Li3Ag14IBr18 [Cm] / HSE06 / theoretical energy band gap 1.96 eV
BiAu2YPr4 [I4/mcm], neutral bismuth vacancy (V_Bi), Bi-rich limit / r2SCAN+rVV10 / defect formation enthalpy ΔH_f 3.82 eV
Cr3ScLi4Si4O16 [P2] / r2SCAN+U / bulk modulus B_0 175 GPa
Li7MgCd4GaGe3O16 [P1] / r2SCAN / formation enthalpy -1.97 eV atom⁻¹
Ra2P [I4/mmm] / r2SCAN+D4 / atomic volume 39.7 Å^3/atom
LaAsO3 [P2_1/c] / HSE06 / atomic volume 15.2 Å^3/atom
LiCl·H2O [Pmma] / r2SCAN+rVV10 / formation enthalpy -1.51 eV atom⁻¹; vs experiment: LiCl(H2O)1 (phase not stated): formation enthalpy = -170.31 kcal/mol (298 K)
Tc6CoIr3 [P21/m], neutral Co vacancy, Co-rich / r2SCAN / defect formation enthalpy ΔH_f 2.43 eV
Rh4Y5Ge10 [P4/mbm] / r2SCAN / density 7.26 g cm⁻³ / energy relative to competing phases 1 meV atom⁻¹ / E_coh per atom 5.13 eV atom⁻¹ / density of states at the Fermi level 0.35 per eV per atom
Al2Zn12Ni15As2 [R-3m] / r2SCAN / density of states at the Fermi level 0.439 per eV per atom
Na2GeMoO6 [P-31c] / r2SCAN / atomic volume 11.9 Å^3/atom
MnIn17Ga18As35Te [Pm] / r2SCAN+rVV10 / largest atomic magnetic moment 4.12 μB / volume magnetization μ_0M 0.00 T / ferromagnetic stabilization energy relative to the lowest competing magnetic order -5 meV per magnetic atom
Nb3F7(001) slab [I4/mmm] / r2SCAN+rVV10 / valence band maximum below the vacuum level 4.22 eV
Hg2Pd6Ta3 [Pmmn] / r2SCAN+rVV10 / formation enthalpy -0.35 eV atom⁻¹
Tl2VO8As [Amm2] / r2SCAN+rVV10 / shear elastic modulus 29 GPa / modulus of elasticity 77 GPa
Ru3TcO [P-3m1] / r2SCAN / atomic volume 13.0 Å^3/atom
MoAs2Se(001) slab [P-1] / r2SCAN / WF 4.63 eV
VAl2Te4 [Cmmm] / r2SCAN+rVV10 / shear elastic modulus 25 GPa / modulus of elasticity 66 GPa
Lu2OsAl3 [P63/mmc], (10-12) surface / r2SCAN / WF 3.71 eV
Li5Cs2Sb2 [P-3m1] / r2SCAN+rVV10 / magnetic moment 0.00 μB/atom
Al5SbAs4 [I-4] / r2SCAN+rVV10 / atomic volume 23.9 Å^3/atom
OsCo2Ta3N(100) slab [Fd-3m] / r2SCAN / surface formation energy 3.18 J/m2
Au2La4LiAs8 [P1] / r2SCAN / magnetic moment 0.00 μB/atom
Ca2La2NiO8 [P2_1/c] / r2SCAN / formation enthalpy -2.67 eV atom⁻¹
BeAg11Mg4 [Amm2] / r2SCAN / atomic volume 17.0 Å^3/atom
Pb2Mn5O12 [C2/m] / r2SCAN+U+rVV10 / bulk modulus B_0 77 GPa
AlRe2Li [P4mm] / PBEsol / bulk modulus B_0 173 GPa
Zr4O [P63/mmc] / r2SCAN / formation enthalpy -1.14 eV atom⁻¹
Th5Pd2O12(113) slab [Cmmm] / r2SCAN (remark: on (113), next to Pd) / dissociative chemisorption energy of CH4 with fragments on neighbouring sites at the r²SCAN level -0.13 eV
Cr2Ti2C3 [C2/m] / r2SCAN / magnetic moment 0.00 μB/atom
Hf2N2Te [I4/mmm] / PBEsol / shear elastic modulus 44 GPa / modulus of elasticity 115 GPa
Tl2Ge2O7 [C2/m] / r2SCAN / shear elastic modulus 35 GPa / modulus of elasticity 96 GPa